Computed values

According to DFT-PBEsol, the tetragonal UPAs (100) surface (space group P4/nmm) (9.5 Å thin film) has a net magnetization of 0.46 μB per atom.

At the SCAN+rVV10 level, a Ge<sub>Ga</sub> center in hexagonal LaRu<sub>2</sub>Ga<sub>3</sub> (space group P6/mmm) (site fraction 1/18) (remark: doubtful: it includes the strain energy of another functional's geometry) shows a substitutional energy of 0.05 eV.